## amorphous In-Ga oxide (In:Ga = 1:2), O atom (neighbours Ga at 1.88 Å (which has 5 O), Ga at 2.02 Å (6 O), In at 2.17 Å (6 O), In at 2.33 Å (6 O); 2.68 Å from the defect) at an O vacancy (charge +2; the missing O was bonded to 1 In and 2 Ga; nearest metals Ga at 2.1 Å, In at 2.1 Å, Ga at 2.2 Å, Ga at 2.6 Å and Ga at 3.4 Å)
r2SCAN ΔSCF results
remark: not checked against measurements; a learned potential made the glass; includes a lasting rearrangement of the glass; without the cell's charged background, about 0.2 eV higher per unit of positive charge
O 1s XPS binding energy shift vs. the mean over O atoms in the defect-free film: 0.26 eV